Compound, Case, Method, Remark, Result
Si3H8 adsorbed on Si-terminated TaSi2(10-12) precovered with 7.9 Cl per nm², 1.53 nm² cell, rev-vdW-DF2, the surface itself rearranges; the layer rearranges into a lower form than its reference; an adsorbed state may be short-lived; it may split as it lands; may include a further rebuilding of the surface, longest Si-H bond length within the adsorbate 1.50 Å; Si-Si bond length within the adsorbate 2.35 Å
Si–Si cleavage step in silicon wet etching by aqueous OH⁻ with N(CH3)4⁺ (cluster model SiH(SiH3)F-SiH3), "reactants plus 3 explicit H2O, preformed etchant complex conc. 1 M, associative mechanism", ωB97M-V/SMD//B3LYP-D4, this method missed its lab check, "Gibbs energy barrier at 25 °C (largest rise from the reactants or any minimum reached first) 30.7 kJ/mol; log10 of the Eyring rate per bond in s⁻¹ (25 °C, 1 mol/L of preassociated etchant) 7.4"
scission of surface-bound CH3C(O)2CHCO into surface-bound CH3C(CH)(O)O and CO on Ir(100), -, r²SCAN+rVV10//rev-vdW-DF2, not checked against measurements, reaction energy (each species adsorbed separately) -0.50 eV
diamond (carbon), "substitutional Pt, M_tot = 0 μ_B at q = 0, M_tot = 1 μ_B at q = -1, metastable state at q = -1", DD-r²SCAN, the spin is unsure; such values missed their lab check, "relaxation energy (charge 0, from the geometry of charge -1) 0.17 eV; Huang Rhys factor (charge 0, from the geometry of charge -1) 4.2; effective phonon energy (charge 0, along the 0/-1 configuration coordinate) 42 meV; relaxation energy (charge -1, from the geometry of charge 0) 0.15 eV; Huang Rhys factor (charge -1, from the geometry of charge 0) 3.8; effective phonon energy (charge -1, along the 0/-1 configuration coordinate) 39 meV"
clean ZrN(100) surface after uptake of 4.8 Cl atoms/nm², cell area 0.84 nm², RPBE//r²SCAN+rVV10, -, work function 5.45 eV; change in work function from the unmodified surface 3.32 eV
interstitial H near the interface of Si3N4 on the polar faces of GaN, "a-Si3N4/GaN(0001) (Ga face) interface 1, 2.7 Å into the a-Si3N4, 1 N bonded at q = +2, 1 Si bonded at q = -1", r2SCAN meta-GGA, "one site in one model; a metastable level in HSE06; the H stays a proton, with its electrons on the stack's own atoms; its depth differs with its charge; the same calculation in HSE06 missed its lab check", transition level above valence band of GaN (0/-1) 1.99 eV
gas-phase ligand-exchange reaction WO2Cl2 + SiH2Cl2 → WH(O)2Cl + SiHCl3, -, ωB97M-V//ωB97X-D3(BJ), not checked against measurements, "activation enthalpy at 298 K (from separated reactants, singlet path) 104.2 kJ/mol"
amorphous In-Ga oxide (In:Ga = 2:1), "O atom (bonded to 1 In and 2 Ga; 3.04 Å from the defect) at an O vacancy holding one H (charge -1; as H on metal; the missing O was bonded to 1 In and 2 Ga; nearest metals Ga at 1.8 Å, Ga at 2.0 Å, In at 2.4 Å, Ga at 2.8 Å and In at 3.1 Å)", r2SCAN meta-GGA, "such values missed their lab check; a learned potential made the glass; it may ionize in a larger cell; metals trap two of the electrons, and in HSE06 such forms are almost never as stable as charge +1", quadrupole coupling C_Q of ¹⁷O 5.15 MHz; field-gradient asymmetry η 0.54